{"formula": "Pd5Pt6Zn", "sg": "Immm", "xc": "r2SCAN", "imaginary part of the interband dielectric function at 3 eV": 11, "imaginary part of the interband dielectric function at 5 eV": 4.4}
{"formula": "Tl3Sr2PaS6", "sg": "C2/m", "xc": "r2SCAN+rVV10", "⟨V_Bader⟩(Tl) [Å3]": 31.2, "⟨V_Bader⟩(Sr) [Å3]": 18.9, "⟨V_Bader⟩(Pa) [Å3]": 18.8, "⟨V_Bader⟩(S) [Å3]": 31.0}
{"formula": "Cs3UF7", "sg": "Cm", "xc": "r2SCAN+U", "formation energy from the elements [eV atom⁻¹]": -3.5}
{"formula": "HfNiCuAl", "sg": "P-3m1", "xc": "r2SCAN", "Drude plasma frequency [eV]": 3.72, "rms Fermi velocity ⟨v_F²⟩^(1/2) [×10⁵ m/s]": 4.19, "product of resistivity and mean free path [×10⁻¹⁶ Ω m²]": 16.0, "lowest plasma frequency ωp [eV]": 2.59, "largest principal value of ωp [eV]": 4.17, "product of bulk resistivity and mean free path (ρ0λ) along the optimal axis [×10⁻¹⁶ Ω m²]": 13.1}